First-principles data

compound; symmetry; case; theory; remark; result
Sc2S3 (001) (Fddd) on a Mg2Ge (110) (Fm-3m) substrate; -; -; r2SCAN+rVV10; -; "work of interfacial separation 0.705 J m-2; shortest nearest-neighbour distance across the interface 2.62 Å; interface dipole (ID) 0.297 eV"
SrTiO3 (100) (Pm-3m)/KMgF3 (100) (Pm-3m); -; -; r2SCAN+rVV10 with HSE06 band edges; -; "valence band offset (SrTiO3 relative to KMgF3) 3.98 eV; conduction band offset (SrTiO3 relative to KMgF3) -2.48 eV"
C2/c LaNbO4(110) on Fd-3m Si(111), fit 2; -; -; r2SCAN+rVV10 with HSE06 band edges; -; "valence band offset (LaNbO4 relative to Si) -2.22 eV; conduction band offset (LaNbO4 relative to Si) 1.92 eV"
Li2CuSn; F-43m; partner: MgO(001), face: (1 1 0); r2SCAN+rVV10; -; "work of adhesion Wad on MgO(001) (r2SCAN+rVV10) 0.51 J m-2; Wad/W_coh with MgO(001) (r²SCAN+rVV10) 0.26; specific interfacial energy σ with the (001) face of MgO calculated using r2SCAN+rVV10 1.74 J m-2"
Sr3SnO (110) (Pm-3m) on a K2SO4 (010) (Pnma) substrate; -; -; r2SCAN+rVV10; this method failed a lab check: work of separation; work of interfacial separation 0.471 J m-2
TiGa3 (112) (I4/mmm) on a NdN (100) (Fm-3m) substrate; -; -; r2SCAN+rVV10; this method failed a lab check: work of separation; work of interfacial separation 1.76 J m-2
TbN (100) (Fm-3m) on a GeAsSe (001) (Pnna) substrate; -; -; r2SCAN+rVV10; -; "work of interfacial separation 0.600 J m-2; shortest nearest-neighbour distance across the interface 3.06 Å; interface dipole (ID) -0.396 eV"
Y2Ni3Si5; Ibam; (021) surface, no spin; r2SCAN; -; E_vac − EF 4.23 eV